FeCl3 in Im-3 by r²SCAN+U+rVV10 -> density 2.95 g/cm3; vs experiment: FeCl3 (R-3): density = 2.898 g/cm³ (298 K)
PbZrF6 (lead zirconium fluoride) in No. 67 by r²SCAN+rVV10 -> density 6.19 g/cm3, energy above the convex hull of competing phases -5 meV/atom, cohesive energy E_c 5.36 eV atom⁻¹; vs experiment: density = 5.9 g/cm³
Mg2Zr7Pt intermetallic in No. 99 by DFT-r2SCAN -> density 6.64 g/cm3, energy above the convex hull of competing phases 72 meV/atom, cohesive energy E_c 5.09 eV atom⁻¹, D(E_F) 0.90 per eV per atom
Ba2CuGe2O7 in No. 113 by DFT-r2SCAN -> density 5.03 g/cm3, energy above the convex hull of competing phases 29 meV/atom, cohesive energy E_c 5.15 eV atom⁻¹
Rb3BO3 in No. 176 by DFT-PBE -> density 3.00 g/cm3, cohesive energy E_c 4.40 eV atom⁻¹
Mn5Co3Si2 (manganese cobalt silicide) in No. 109 by r²SCAN+rVV10 -> density 7.10 g/cm3, cohesive energy E_c 4.50 eV atom⁻¹, D(E_F) 0.50 per eV per atom
CsBi in I41/a by DFT-PBE -> density 5.41 g/cm3, energy above the convex hull of competing phases 2 meV/atom, cohesive energy E_c 2.02 eV atom⁻¹
CNI in No. 160 by r²SCAN+D4 -> density 3.27 g/cm3, energy above the convex hull of competing phases 595 meV/atom
CsKV2F6 in P63/mmc by r²SCAN+U -> density 4.05 g/cm3, energy above the convex hull of competing phases 40 meV/atom
ScTiCu3Al intermetallic in No. 160 by DFT-r2SCAN -> density 5.82 g/cm3, energy above the convex hull of competing phases 67 meV/atom, cohesive energy E_c 4.27 eV atom⁻¹, D(E_F) 0.73 per eV per atom
KTl2MoF6 (potassium thallium molybdenum fluoride) in No. 225 by r²SCAN+U -> density 5.89 g/cm3, energy above the convex hull of competing phases 6 meV/atom; vs experiment: density = 6 g/cm³ (elpasolite, powder)
TmMgCu4 intermetallic in No. 216 by DFT-r2SCAN -> density 8.26 g/cm3, energy above the convex hull of competing phases -37 meV/atom, D(E_F) 0.41 per eV per atom
Li2Mn3Te4 (lithium manganese telluride) in No. 12 by r²SCAN+rVV10 -> density 4.70 g/cm3, energy above the convex hull of competing phases 25 meV/atom, cohesive energy E_c 3.37 eV atom⁻¹
EuAlBS4 in I222 by r²SCAN+rVV10 -> density 3.68 g/cm3, energy above the convex hull of competing phases 40 meV/atom, cohesive energy E_c 4.87 eV atom⁻¹
VFe5Si2 (vanadium iron silicide) in No. 123 by DFT-PBE -> density 7.31 g/cm3, energy above the convex hull of competing phases -10 meV/atom, cohesive energy E_c 5.30 eV atom⁻¹, D(E_F) 0.36 per eV per atom
Rb2NiFeO4 (rubidium nickel iron oxide) in No. 17 by r²SCAN+U -> density 4.39 g/cm3, energy above the convex hull of competing phases 26 meV/atom
NbC (niobium carbide) in No. 194 by DFT-r2SCAN -> density 7.76 g/cm3, cohesive energy E_c 7.55 eV atom⁻¹, D(E_F) 0.377 per eV per atom; vs experiment: NbC (NaCl type, Fm-3m): density = 7.85 g/cm³ (X-ray density), cohesive energy = 8.25 eV per atom
HfNiOsB (hafnium nickel osmium boride) in No. 51 by DFT-r2SCAN -> density 14.67 g/cm3, energy above the convex hull of competing phases -37 meV/atom, cohesive energy E_c 7.00 eV atom⁻¹, D(E_F) 0.32 per eV per atom
TaNF in I4/m by DFT-r2SCAN -> density 8.78 g/cm3, energy above the convex hull of competing phases 205 meV/atom, cohesive energy E_c 6.52 eV atom⁻¹, D(E_F) 0.13 per eV per atom
ZrPtBe2 intermetallic in No. 63, spin-paired calculation by DFT-r2SCAN -> density 9.21 g/cm3, cohesive energy E_c 5.37 eV atom⁻¹, D(E_F) 0.64 per eV per atom
Ca2TeSe in No. 129 by r²SCAN+rVV10 -> density 4.11 g/cm3, energy above the convex hull of competing phases 31 meV/atom, cohesive energy E_c 4.51 eV atom⁻¹
MgZr2N (magnesium zirconium nitride) in No. 166 by DFT-r2SCAN -> density 5.08 g/cm3, energy above the convex hull of competing phases 62 meV/atom, cohesive energy E_c 5.44 eV atom⁻¹, D(E_F) 0.66 per eV per atom
CrMoCl6 (chromium molybdenum chloride) in No. 8 by DFT-r2SCAN -> density 3.10 g/cm3, energy above the convex hull of competing phases -1 meV/atom, cohesive energy E_c 3.48 eV atom⁻¹
CaLu2MgO5 in Cmcm by DFT-PBE -> density 7.08 g/cm3, energy above the convex hull of competing phases 68 meV/atom, cohesive energy E_c 6.18 eV atom⁻¹
NiCoOF3 in No. 31 by r²SCAN+U -> density 4.90 g/cm3
SrCaGe (strontium calcium germanide) in No. 62 by DFT-r2SCAN -> density 3.63 g/cm3, energy above the convex hull of competing phases -42 meV/atom, cohesive energy E_c 3.31 eV atom⁻¹
Ti4BeB (titanium beryllium boride) in No. 125 by DFT-r2SCAN -> density 4.32 g/cm3, cohesive energy E_c 5.01 eV atom⁻¹, D(E_F) 0.882 per eV per atom
Sc2FeIr5B2 in P4/mbm by DFT-PBE -> density 13.91 g/cm3, energy above the convex hull of competing phases -59 meV/atom, cohesive energy E_c 6.94 eV atom⁻¹, D(E_F) 0.35 per eV per atom
Sc5NiPb3 in P63/mcm by DFT-r2SCAN -> density 7.47 g/cm3, energy above the convex hull of competing phases 8 meV/atom, cohesive energy E_c 4.26 eV atom⁻¹, D(E_F) 0.70 per eV per atom
CsPS3 in No. 146 by r²SCAN+rVV10 -> density 2.70 g/cm3, energy above the convex hull of competing phases 61 meV/atom, cohesive energy E_c 3.50 eV atom⁻¹
Pt5P2 (platinum phosphide) in No. 15, spin-paired calculation by DFT-PBE -> density 14.67 g/cm3, cohesive energy E_c 5.19 eV atom⁻¹, D(E_F) 0.32 per eV per atom
LiMnVF6 (lithium manganese vanadium fluoride) in No. 102 by DFT-PBE -> density 3.47 g/cm3, energy above the convex hull of competing phases 7 meV/atom, cohesive energy E_c 4.69 eV atom⁻¹; vs experiment: LiMnVF6 (trigonal, LiMnGaF6 type, P321): density = 3.705 g/cm³ (X-ray density)